Calculated properties

| Formula | Symmetry | System | measured | Method | Remark | Result |
|---|---|---|---|---|---|---|
| Tl₂NbBr₂I₄ | I4/mmm | - | - | vdW-DF3-opt2 | - | average DOS within approximately ±0.2 eV of the Fermi level 0.875 states/eV per atom |
| TiSnSSe₃ | Cm | biaxially strained by +2% in the (100) plane | - | LDA | - | average DOS within approximately ±0.2 eV of the Fermi level 0.366 states/eV per atom |
| Ru₂Te | P6₃/mmc | - | - | LDA | - | average DOS within approximately ±0.2 eV of the Fermi level 0.995 states/eV per atom |
| CuAl2-type FeGe₂ | - | [110]–[001] shear strain: +1.5% | unstrained FeGe2 (I4/mcm): ordered moment = 1 μB (for Fe, 4.2 K, approximate) | GGA-PBEsol | - | average DOS within approximately ±0.2 eV of the Fermi level 0.487 states/eV per atom; spin polarization near EF -25.23 %; highest spin moment of any atom 1.168 μB; elastic strain energy 0.601 meV atom⁻¹; tangential stress 0.934 GPa |
| Nb₂Os | P-3m1 | in the unit cell of V₂Os | - | GGA-PBEsol | - | average DOS within approximately ±0.2 eV of the Fermi level 0.509 states/eV per atom; mean Fermi velocity ⟨vF⟩ 7.796 10⁵ m/s |
| HfWN | P4/nmm | - | - | r2SCAN+rVV10 | - | average DOS within approximately ±0.2 eV of the Fermi level 0.401 states/eV per atom |
| HfIr₅Al₄ | P4/mmm | uniaxial [001] strain of +2.25%, laterally clamped | - | BLYP | - | average DOS within approximately ±0.2 eV of the Fermi level 0.223 states/eV per atom |
| LiAg₃ | Pm-3m | in the unit cell of PtAg₃ | - | vdW-DF-cx | - | average DOS within approximately ±0.2 eV of the Fermi level 0.275 states/eV per atom; mean Fermi velocity ⟨vF⟩ 10.04 10⁵ m/s; shear modulus (VRH average) 29.22 GPa; isotropic Young's modulus in the Voigt–Reuss–Hill (VRH) scheme 78.27 GPa; C11 98.63 GPa; C12 72.32 GPa |
| CrRhPd6 | P4/mmm | - | - | GGA-PBEsol | not the ground state; doubtful | average DOS within approximately ±0.2 eV of the Fermi level 1.484 states/eV per atom; spin polarization near EF 31.87 %; shear modulus (VRH average) 78.22 GPa; isotropic Young's modulus in the Voigt–Reuss–Hill (VRH) scheme 207.7 GPa; C11 338.6 GPa; C12 101.7 GPa |
| Nb3MoRu2 | P4/mmm | +2% biaxial strain in the (001) plane, other dimensions held | - | BEEF-vdW | - | average DOS within approximately ±0.2 eV of the Fermi level 0.875 states/eV per atom; elastic strain energy 18.64 meV atom⁻¹; mean in-plane stress σ∥ (positive = tensile) 9.342 GPa |
| Mo₂NiAs | P2₁/m | in the unit cell of Ta₂NiAs | - | GGA-PBEsol | - | average DOS within approximately ±0.2 eV of the Fermi level 0.731 states/eV per atom |
| ZrSnSe₂Te₂ | P-3m1 | - | - | optB88-vdW | - | average DOS within approximately ±0.2 eV of the Fermi level 0.306 states/eV per atom |
| Fe₆PtPd | Fm-3m | +0.5% [001] uniaxial strain | - | PBEsol+SOC | - | average DOS within approximately ±0.2 eV of the Fermi level 1.074 states/eV per atom; highest spin moment of any atom 2.611 μB; largest orbital moment magnitude on any atom 0.072 μB |
| Pd₂Pb | P6₃/mmc | - | - | AM05 | - | average DOS within approximately ±0.2 eV of the Fermi level 0.482 states/eV per atom |
| LiZn₅Ga₄ | R-3m | - | - | HSE | - | average DOS within approximately ±0.2 eV of the Fermi level 0.245 states/eV per atom |
| δ-Al₃Ni₂ | - | - | - | rMS-RPBEl | - | average DOS within approximately ±0.2 eV of the Fermi level 0.261 states/eV per atom |
| FeCoNi2B4 | Pm | +3% uniaxial strain along [100], other dimensions held | - | GGA-PBEsol | - | average DOS within approximately ±0.2 eV of the Fermi level 0.463 states/eV per atom; elastic strain energy 10.42 meV atom⁻¹; uniaxial stress σ (positive in tension) 13.82 GPa |
| Al₄NbC₅ | I4/m | - | - | r²SCAN | - | average DOS within approximately ±0.2 eV of the Fermi level 0.498 states/eV per atom |
| BeHg₃STe₃ | R3m | - | - | rVV10 | - | average DOS within approximately ±0.2 eV of the Fermi level 0.060 states/eV per atom |
| Cr₇Ge | Pm-3 | biaxially strained by +1% in the (111) plane | - | GGA-PBEsol | - | average DOS within approximately ±0.2 eV of the Fermi level 0.941 states/eV per atom; elastic strain energy 2.583 meV atom⁻¹; mean in-plane stress σ∥ (positive = tensile) 3.592 GPa |
| Y2ZnN | Cmcm | - | - | GGA-PBEsol | - | average DOS within approximately ±0.2 eV of the Fermi level 0.451 states/eV per atom |
| Zr3S3Se2Te | Cm | -4.5% biaxial strain in the (001) plane | - | GFN1-xTB (tight binding) | - | average DOS within approximately ±0.2 eV of the Fermi level 0.889 states/eV per atom |
| TiAuF₆ | Fm-3m | - | - | r²SCAN | - | average DOS within approximately ±0.2 eV of the Fermi level 0.680 states/eV per atom |
| Ca₂Co₃Cd | R-3m | parallel spins | - | r²SCAN | - | average DOS within approximately ±0.2 eV of the Fermi level 0.521 states/eV per atom; spin polarization near EF -29.22 %; highest spin moment of any atom 1.693 μB |
| Ag5Al | Cmmm | on the lattice of Pt5Al | - | r2SCAN+SOC | - | average DOS within approximately ±0.2 eV of the Fermi level 0.268 states/eV per atom |
| Ti₂MoGe₆ | C222 | - | - | WC | - | average DOS within approximately ±0.2 eV of the Fermi level 0.338 states/eV per atom |
| GeSn₆C | R3m | - | - | r²SCAN | - | average DOS within approximately ±0.2 eV of the Fermi level 0.286 states/eV per atom |
| BaIrPb | P4/nmm | at 8 GPa | - | r2SCAN+SOC | - | average DOS within approximately ±0.2 eV of the Fermi level 0.681 states/eV per atom |
| Cu₂SnSiP₄ | I-4 | - | - | r²SCAN | - | average DOS within approximately ±0.2 eV of the Fermi level 0.486 states/eV per atom |
| Hf3VMoC5 | Cm | on the lattice of Ti3VMoC5 | - | HSE | - | average DOS within approximately ±0.2 eV of the Fermi level 0.196 states/eV per atom |
| Mg2Ag3PdAl4 | P1 | +2.4% uniaxial strain along [100] | - | GGA-PBEsol | - | average DOS within approximately ±0.2 eV of the Fermi level 0.297 states/eV per atom; elastic strain energy 2.647 meV atom⁻¹; uniaxial stress σ (positive in tension) 1.836 GPa |
| La₂PtAs₂ | P6₃/mmc | biaxially strained by +1.5% in the (0001) plane | - | N12 | - | average DOS within approximately ±0.2 eV of the Fermi level 0.145 states/eV per atom; elastic strain energy 5.797 meV atom⁻¹; mean in-plane stress σ∥ (positive = tensile) 2.604 GPa |